Task: estimate the r2SCAN result for Ti3Cr2CN4 [R3m].
Answer: average DOS within approximately ±0.4 eV of the Fermi level 0.307 states/eV per atom, spin polarization ratio near the Fermi energy -3.17 % and maximum spin magnetic moment on a single atom 2.444 μB

Q: What does HISS give for substitutional gold on the zinc site in Mg3Cu2Zn2P4 (magnesium copper zinc phosphide) [P-3m1] (1 in 8)?
A: The average DOS within approximately ±0.4 eV of the Fermi level is 0.083 states/eV per atom.

Q: What does r2SCAN give for a neutral Ti vacancy in Ti2TaSn [P4/mmm] (32-atom cell)?
A: The average DOS within approximately ±0.4 eV of the Fermi level is 0.826 states/eV per atom.

Task: estimate the PBEsol result for substitutional zirconium on the niobium site (site 1 of 2) in Ta-Nb-W-Co compound TaNb2WCo12 [P3m1] (1 in 6).
Answer: average DOS within approximately ±0.4 eV of the Fermi level 1.027 states/eV per atom

Task: estimate the WC result for P substituting for Se (site 4 of 4) in a sheet of Zr3TaSe8 (12.5% P).
Answer: average DOS within approximately ±0.4 eV of the Fermi level 0.194 states/eV per atom

Q: What does HSE06 give for substitutional manganese on the molybdenum site in NbMoSi (niobium molybdenum silicide) [P-62m] (11.1% Mn)?
A: The average DOS within approximately ±0.4 eV of the Fermi level is 0.263 states/eV per atom.

Task: estimate the r2SCAN result for substitutional boron on the carbon site in Mn23C6 (manganese carbide) [Fm-3m] (1 in 6) (remark: doubtful).
Answer: average DOS within approximately ±0.4 eV of the Fermi level 0.691 states/eV per atom, spin polarization ratio near the Fermi energy 4.79 %, net spin magnetic moment per cell 32.08 μB and maximum spin magnetic moment on a single atom 3.663 μB

Task: estimate the r²SCAN+D3(BJ)-ATM result for a neutral V-on-Mo antisite in V2MoAu [P4/mmm] (32-atom cell).
Answer: average DOS within approximately ±0.4 eV of the Fermi level 1.038 states/eV per atom

Task: estimate the PBEsol result for substitutional cobalt on the nickel site in Ti-Ta-Ni-Au compound TiTaNiAu [P4mm] (1 in 8).
Answer: average DOS within approximately ±0.4 eV of the Fermi level 0.556 states/eV per atom

Task: estimate the HSE06 result for Ni3N (nickel nitride) [P6322].
Answer: average DOS within approximately ±0.4 eV of the Fermi level 0.371 states/eV per atom

Q: What does HISS give for the Sr-Ca-Al compound Sr3CaAl8 [R3m]?
A: The average DOS within approximately ±0.4 eV of the Fermi level is 0.445 states/eV per atom.

Task: estimate the LDA result for substitutional tungsten on the molybdenum site in Mo-Cu compound MoCu [P4/mmm] (1 in 16).
Answer: average DOS within approximately ±0.4 eV of the Fermi level 0.659 states/eV per atom